First-principles data

Si3C2Ge [Pmn21], (100) surface, 7.8 Å film
functional: r2SCAN
average nearest-neighbor distance ⟨dNN⟩: 1.946 angstrom
extent of the slab's atomic coordinates along the surface normal: 8.126 angstrom
shortest interatomic distance: 1.783 angstrom

Zr3Co2PtAl3 [P-62m], (10-10) surface, 6.0 Å film
functional: r2SCAN
average nearest-neighbor distance ⟨dNN⟩: 2.505 angstrom
extent of the slab's atomic coordinates along the surface normal: 4.651 angstrom
shortest interatomic distance: 2.427 angstrom

tetragonal YZrGe(1 0 0) slab [No. 139], d_slab = 8.2 Å
functional: r2SCAN
average nearest-neighbor distance ⟨dNN⟩: 2.889 angstrom
extent of the slab's atomic coordinates along the surface normal: 6.452 angstrom
shortest interatomic distance: 2.842 angstrom

orthorhombic ordered In0.8Al0.2As0.2Sb0.8(0 1 0) slab [No. 44], d_slab = 9.0 Å
functional: HSE06
average nearest-neighbor distance ⟨dNN⟩: 2.721 angstrom
extent of the slab's atomic coordinates along the surface normal: 8.048 angstrom
shortest interatomic distance: 2.613 angstrom

rhombohedral Pd2AuSn4(0001) slab [No. 166], d_slab = 9.2 Å
functional: r2SCAN
average nearest-neighbor distance ⟨dNN⟩: 2.733 angstrom
extent of the slab's atomic coordinates along the surface normal: 7.345 angstrom
shortest interatomic distance: 2.680 angstrom

MgYPdAu, slab model of the (110) surface, about 12 Å thick, with copper in place of the outermost gold
functional: PBEsol
average nearest-neighbor distance ⟨dNN⟩: 2.773 angstrom
vertical height h between the lowest and highest atoms: 9.702 angstrom
distance from a substituted site to the nearest host atom in the film: 2.662 angstrom

monoclinic Hf3N4(0 0 1) slab [No. 12], d_slab = 5.4 Å
functional: HSE06
average nearest-neighbor distance ⟨dNN⟩: 2.060 angstrom
extent of the slab's atomic coordinates along the surface normal: 3.603 angstrom
shortest interatomic distance: 2.014 angstrom

TaGeSb [P4/nmm], (100) surface, 9.3 Å film
functional: r2SCAN
average nearest-neighbor distance ⟨dNN⟩: 2.713 angstrom
extent of the slab's atomic coordinates along the surface normal: 7.550 angstrom
shortest interatomic distance: 2.564 angstrom